Computed values

[PBEsol ΔSCF on r2SCAN+rVV10 geometries] clean, distorted cubic TaN(100) surface, surface Ta atom (bonded to 4 N, and to O and C of the adsorbate; 0.5 Å below the adsorbate-free surface's top heavy atom; one of 2 alike) beside intact adsorbed CO2, surface coverage 0.65 nm⁻² (remark: its lab check passed, but had no case like this; the thin slab distorts; the surface is metastable, as it has a lower form; the slab is probably too thin, so it may be 0.4 eV off; its calibration, in a metal, may not carry over; a bond of the surface opens): Ta 4f7/2 binding energy (referenced to the Fermi level, calibrated to one measured line) = 23.64 eV
[r2SCAN ΔSCF on r2SCAN+rVV10 geometries] amorphous Ta₂O₅ with 4.7 OH groups/nm², surface Ta atom (bonded to 5 O, and to Cl of the adsorbate; 1.9 Å below the adsorbate-free surface's top heavy atom) beside intact adsorbed HfCl4, surface coverage 0.79 nm⁻² (remark: its lab check passed, but had no case like this; one small patch, and a learned potential made the glass; the surface is metastable, as it has a lower form; its calibration, in a metal, may not carry over; less sure for a transition metal in a compound): BE(Ta 4f7/2) relative to E_vac of the surface prior to adsorption (single-line experimental calibration) = 31.05 eV
[RPBE ΔSCF on r2SCAN+rVV10 geometries] bare Ta(110), surface Ta atom (bonded to H and 10 Ta; level with the adsorbate-free surface's top heavy atom; one of 2 alike) beside reacted SiH2Cl2 (split into SiH (on Ta), H (on Ta) and 2 × Cl (on Ta)), coverage 0.81 per nm² (remark: its lab check passed, but had no case like this; other products may be lower): Ta 4f7/2 binding energy (referenced to the Fermi level, calibrated to one measured line) = 21.83 eV, Ta 4f7/2 core-level shift with respect to the substrate line = 0.27 eV
[r2SCAN ΔSCF on r2SCAN+rVV10 geometries] hydroxylated (-111) face of monoclinic-phase HfO₂ bearing 2.3 terminal and 2.3 bridging OH groups per square nanometer, Ta atom (in C8H20N2OTa; bonded to 2 N and O, and to 2 O of the surface) of the adsorbed product of the step O-Ta(NtBu)(NEt2)2* + H2O → O-Ta(NtBu)(NEt2)(OH)* + HNEt2 (earlier: Ta(NtBu)(NEt2)3 binds at O-H and loses NEt2 as HNEt2), surface coverage 0.76 nm⁻² (remark: its lab check passed, but had no case like this; its calibration, in a metal, may not carry over; the product may have lower forms; less sure for a transition metal in a compound): BE(Ta 4f7/2) relative to E_vac of the surface prior to adsorption (single-line experimental calibration) = 30.26 eV
[r2SCAN ΔSCF on r2SCAN+rVV10 geometries] α-cristobalite SiO2(101) with 4.9 F per nm², Ta atom (bonded to 5 Cl, and to F of the surface) of intact adsorbed TaCl5, coverage 0.61 per nm² (remark: its lab check passed, but had no case like this; its calibration, in a metal, may not carry over; less sure for a transition metal in a compound): BE(Ta 4f7/2) relative to E_vac of the surface prior to adsorption (single-line experimental calibration) = 33.32 eV